crystal  space group  functional  result
morinite (NaCa$_{2}$Al$_{2}$(PO$_{4}$)$_{2}$(OH)F$_{4}$·2H$_{2}$O)  -  r2SCAN meta-GGA  C$_{46}$ 0.0 GPa
RbGaH$_{2}$  Pnma, orthorhombic  r2SCAN meta-GGA  b-axis electron effective mass 0.11 m_e; electron mass parallel to the a-axis 0.63 m_e; m$_{e}$*[001] 1.4 m_e